Computed values

3C-SiC (F-43m), interstitial Si, 3C polytype, charge +3, Td symmetry; PBEsol at r2SCAN's lattice; average distance between the defect Si atom and 4 neighboring C atoms 1.833 angstrom